First-principles data

monoclinic Ga3Sr2 [C2/c]; HSE12s; DOS within ~0.4 eV of E_F 0.487 states/eV per atom
Ti2Ir2NiCuAl2 [P-4m2], neutral Ir-on-Ti antisite, 32-atom cell; DFT (r2SCAN); DOS within ~0.4 eV of E_F 0.576 states/eV per atom
tetragonal NiRu2TiSi2 [P4mm]; BEEF-vdW; DOS within ~0.4 eV of E_F 0.666 states/eV per atom
tetragonal AgNi3Al4 [P-4m2]; DFT-PBEsol; DOS within ~0.4 eV of E_F 0.352 states/eV per atom